Compound & Space group & Case & Theory & Remark & Result \\
\hline
ScAu2 & I4/mmm, #139 & - & r2SCAN meta-GGA & - & shear modulus 52 GPa; Young's modulus 137 GPa \\
Ba2CdIn & Fm-3m & - & r2SCAN meta-GGA & - & net magnetic moment 0.00 μB per atom \\
ZrRuB & Pmma & (201) surface & DFT (PBEsol) & - & work function 4.17 eV \\
Tc3NiPd2 & P21/m & - & r2SCAN meta-GGA & - & volume 13.8 Å³ per atom \\
Cs2Mg2PtTiSb2O12 & P-1, #2 & - & r2SCAN meta-GGA & - & calculated band gap 2.02 eV \\
YAuTe2 & P3m1 & (11-20) surface & r2SCAN meta-GGA & perhaps lowered by a distortion & surface energy 0.35 J/m² \\
Zr2PbO & P-3m1, #164 & - & r2SCAN meta-GGA & - & formation energy -1.37 eV per atom \\
Co3NiPt5 & Imm2, #44 & - & r2SCAN meta-GGA & - & bulk modulus 227 GPa \\
Hf2B2O7 & Pnma, #62 & - & r2SCAN meta-GGA & without LO-TO splitting & highest zone-center phonon frequency 1122 cm⁻¹ \\
AgTi2O5(023) slab & Cmcm, #63 & - & r2SCAN meta-GGA & - & surface energy 0.69 J/m² \\
Sc4Ir3Hg2(010) slab & Cmmm, #65 & - & r2SCAN meta-GGA & on (010), nearest to Hg & barrier to splitting gaseous H2 in r2SCAN 1.41 eV; energy of H2's fragments side by side in r2SCAN 0.89 eV; transition-state energy for splitting H2 in r2SCAN 1.41 eV \\
KPt2Te3(0001) slab & R-3m, #166 & - & r²SCAN+rVV10 & - & surface energy 0.21 J/m² \\